First-principles data

Calculations on SnSiGe$_2$ (P3m1, no. 156) with PET-OMat-S (machine-learned potential) yield a volume of 25.8 Å³ per atom. With PBEsol+DMFT, we obtain for MgTiZr2C (P4/mmm) a largest lasting moment of a d shell in the paramagnet of 0.192 μB, a largest instantaneous moment of a d shell of 1.610 μB and a mass enhancement of the quasiparticles of 1.107. With r²SCAN, we obtain for CoRhPt$_4$Al$_6$ (I4/mmm, no. 139) a lowest optical phonon at the zone centre (negative if imaginary) of 38.59 cm⁻¹. With r²SCAN, we obtain for FeCN$_2$ (R-3m, no. 166) (with the lattice vectors of MnCN$_2$) (remark: doubtful: the run may have ended in a false, metastable or unconverged electronic or spin state) a calculated band gap of 0.00 eV. With optB86b-vdW, we obtain for In2NP (Pmm2) a formation energy of 0.00 eV per atom. Calculations on Rb$_2$AuBr (P4/mmm, no. 123) with WC (remark: without LO-TO splitting) yield a highest zone-center phonon of 98 cm⁻¹. Calculations on Ba$_2$CuO$_4$ (I4/mmm, no. 139) with HSE06 yield a formation energy of -1.59 eV per atom. Calculations on Ag2HgSnS2Se2 (C2) with MACE-MPA-0 (machine-learned potential) yield a shear modulus (Hill average) of 11.82 GPa, a Young's modulus (Hill average) of 32.52 GPa, a Poisson's ratio (Hill average) of 0.376, a longitudinal speed of sound in a polycrystal of 3.212 km/s, a transverse speed of sound in a polycrystal of 1.432 km/s and an elastic Debye temperature of 159.8 K.